Simulation summary

According to MACE-MPA-0 (machine-learned potential), ScInGa2Al4O12 (P1) has a speed of sound (shear waves, polycrystal) of 4.088 km s⁻¹ and a Θ_D (elastic) of 610.3 K. At the PET-OMat-S (machine-learned potential) level, ordered Sn0.25Si0.25Ge0.5S2 (No. 5) shows a speed of sound (shear waves, polycrystal) of 2.131 km s⁻¹ and a Θ_D (elastic) of 237.2 K. According to GGA-PBEsol, Al3Co (No. 221) has a speed of sound (shear waves, polycrystal) of 3.953 km s⁻¹, a Θ_D (elastic) of 552.9 K and a highest Γ-point phonon frequency of the simulation cell of 408.6 cm⁻¹. According to GGA-PBEsol, ordered In0.5Ga0.5AlO3 (No. 146) has a speed of sound (shear waves, polycrystal) of 4.234 km s⁻¹ and a Θ_D (elastic) of 656.8 K. At the SevenNet-l3i5 (machine-learned potential) level, ordered Al0.375Ga0.625Te0.25Se0.25S0.5 (No. 1) shows a speed of sound (shear waves, polycrystal) of 1.819 km s⁻¹ and a Θ_D (elastic) of 201.6 K. According to GGA-PBE, Mo2WSn6 (No. 21) has a speed of sound (shear waves, polycrystal) of 2.635 km s⁻¹ and a Θ_D (elastic) of 321.9 K. According to PET-OMat-S+D3(BJ) (machine-learned potential), Sr2AlIn3S8 (Pm) has a speed of sound (shear waves, polycrystal) of 2.334 km s⁻¹ and a Θ_D (elastic) of 265.0 K. According to GGA-PBE, ordered Ba0.5Sr0.5HfO3 (No. 65) has a speed of sound (shear waves, polycrystal) of 3.497 km s⁻¹ and a Θ_D (elastic) of 473.2 K.